Simulation summary

With r²SCAN, we obtain for a N interstitial defect in Zn3MgSe4 [P-43m] (chemically ordered alloy) a Bader charge of the N atom (defect charge +1) of -1.13 e, a Bader charge of the N atom (defect charge 0) of -1.13 e and a Bader charge of the N atom (defect charge -1) of -1.43 e.